Computed values

Zr2SrBa3O8 in Amm2, #38 (uniaxial strain ε = -1.5% along [001]) was studied in rigid-ion Morse (force field), where its total energy per atom referenced to zero strain equals 2.201 meV/atom and its longitudinal stress in uniaxial tension (+) or compression (−) equals -2.858 GPa.
Ga4NP3 in P-4m2, #115 (strained +4.5% in shear between [100] and [001]) was studied in GFN1-xTB (tight binding), where its total energy per atom referenced to zero strain equals 6.026 meV/atom and its stress in shear equals 2.151 GPa.
Within DFT-LDA, 4H-GeC ((0001)-plane biaxial strain: +1%) is found to have a total energy per atom referenced to zero strain of 3.689 meV/atom and a direction-averaged in-plane stress σ_ip (positive for tension) of 5.073 GPa.
GaInSeTe in R3m, #160 ((0001)-plane biaxial strain: +1%) was studied in PBE+D3(BJ), where its total energy per atom referenced to zero strain equals 1.211 meV/atom and its direction-averaged in-plane stress σ_ip (positive for tension) equals 0.700 GPa.
Within r²SCAN, B3 BeS (uniaxial strain ε = +0.75% along [001]) is found to have a total energy per atom referenced to zero strain of 0.299 meV/atom and a longitudinal stress in uniaxial tension (+) or compression (−) of 0.961 GPa.
Within r²SCAN, ordered Ta0.5Nb0.5P in Imm2, #44 ((001)-plane biaxial strain: +1%) is found to have a total energy per atom referenced to zero strain of 3.941 meV/atom and a direction-averaged in-plane stress σ_ip (positive for tension) of 3.993 GPa.
NbCuO3 in R-3c, #167 ((0001)-plane biaxial strain: +1%) was studied in GGA-PBE, where its total energy per atom referenced to zero strain equals 1.909 meV/atom.
Al4Cu3Pt in P4/mmm, #123 ((001)-plane biaxial strain: +3%) was studied in PET-MAD-S 1.6 (machine-learned potential), where its total energy per atom referenced to zero strain equals 8.504 meV/atom and its direction-averaged in-plane stress σ_ip (positive for tension) equals 3.611 GPa.
A sheet of CrCoS2Br2 (both in-plane lattice constants changed by -0.5%) was studied in PET-OMat-S (machine-learned potential), where its total energy per atom referenced to zero strain equals 0.425 meV/atom and its average in-plane stress (tensile positive) equals -0.514 N/m.
CdMgPI in P3m1, #156 ((0001)-plane biaxial strain: +1%) was studied in PBEsol+D3(BJ), where its total energy per atom referenced to zero strain equals 2.094 meV/atom and its direction-averaged in-plane stress σ_ip (positive for tension) equals 1.151 GPa.
Within PET-OMAD-S (machine-learned potential), ordered Ta0.6Nb0.4C in C2/m, #12 (uniaxial strain ε = -1% along [010]) is found to have a total energy per atom referenced to zero strain of 1.209 meV/atom and a longitudinal stress in uniaxial tension (+) or compression (−) of -3.420 GPa.
NbHf3O8 in Amm2, #38 (ε_biax = +2.25% in the (001) plane, all other strains zero) was studied in WC, where its total energy per atom referenced to zero strain equals 20.83 meV/atom and its direction-averaged in-plane stress σ_ip (positive for tension) equals 13.30 GPa.
TiO2-II in Pbcn (+1.6% uniaxial strain along [001]) was studied in Buckingham (force field), where its total energy per atom referenced to zero strain equals 2.162 meV/atom and its longitudinal stress in uniaxial tension (+) or compression (−) equals 4.324 GPa.
Within SevenNet-0 (machine-learned potential), Ag3AsO3 in R3c (-2% biaxial strain in the (0001) plane) is found to have a total energy per atom referenced to zero strain of 3.025 meV/atom and a direction-averaged in-plane stress σ_ip (positive for tension) of -1.694 GPa.
Within PET-OMAD-S (machine-learned potential), NbTaTi2N4 in R3m, #160 (ε_biax = +1.6% in the (0001) plane, all other strains zero) is found to have a total energy per atom referenced to zero strain of 9.106 meV/atom and a direction-averaged in-plane stress σ_ip (positive for tension) of 8.791 GPa.
Within PET-OMat-S (machine-learned potential), cubic PbCsCl3 ((111)-plane biaxial strain: -0.8%) is found to have a total energy per atom referenced to zero strain of 0.373 meV/atom and a direction-averaged in-plane stress σ_ip (positive for tension) of -0.193 GPa.